First-principles data

- orthorhombic CuSbTeSe [Pnma, No. 62], temperature: 600, bands: hse06, carriers: electrons, doping: 19: AMSET without the carriers' screening of phonons (r2SCAN's bands fitted to HSE06's, with spin-orbit coupling) Seebeck coefficient with 10¹⁹ electrons per cm³ at 600 K by AMSET -405 μV/K, peak power factor with electrons at 600 K by AMSET 32.0 μW/(cm K²), peak power factor with electrons at 600 K by AMSET along the best axis 61.3 μW/(cm K²), ratio of the best axis's peak power factor with electrons at 600 K by AMSET to the worst axis's at that doping 9.2, peak figure of merit with electrons at 600 K for an assumed lattice 1.01
- trigonal CdBiI2 [P-3m1, No. 164], temperature: 600, bands: hse06, carriers: electrons, doping: 19: AMSET without the carriers' screening of phonons (r2SCAN's bands fitted to HSE06's, with spin-orbit coupling) Seebeck coefficient with 10¹⁹ electrons per cm³ at 600 K by AMSET -160 μV/K, peak power factor with electrons at 600 K by AMSET 9.8 μW/(cm K²), peak power factor with electrons at 600 K by AMSET along the best axis 14.5 μW/(cm K²), ratio of the best axis's peak power factor with electrons at 600 K by AMSET to the worst axis's at that doping 23.5, peak figure of merit with electrons at 600 K for an assumed lattice 0.40
- tetragonal Pb4SrSe5 [I4/mmm, No. 139], temperature: 600, bands: hse06, carriers: electrons, doping: 19: AMSET without the carriers' screening of phonons (r2SCAN's bands fitted to HSE06's, with spin-orbit coupling) Seebeck coefficient with 10¹⁹ electrons per cm³ at 600 K by AMSET -252 μV/K, peak power factor with electrons at 600 K by AMSET 9.8 μW/(cm K²), peak power factor with electrons at 600 K by AMSET along the best axis 13.5 μW/(cm K²), ratio of the best axis's peak power factor with electrons at 600 K by AMSET to the worst axis's at that doping 5.3, peak figure of merit with electrons at 600 K for an assumed lattice 0.45
- rhombohedral GaAsSe [R-3m, No. 166], temperature: 600, bands: hse06, carriers: electrons, doping: 19: AMSET without the carriers' screening of phonons (r2SCAN's bands fitted to HSE06's, with spin-orbit coupling) Seebeck coefficient with 10¹⁹ electrons per cm³ at 600 K by AMSET -418 μV/K, peak power factor with electrons at 600 K by AMSET 55.0 μW/(cm K²), peak power factor with electrons at 600 K by AMSET along the best axis 61.6 μW/(cm K²), ratio of the best axis's peak power factor with electrons at 600 K by AMSET to the worst axis's at that doping 1.5, peak figure of merit with electrons at 600 K for an assumed lattice 1.65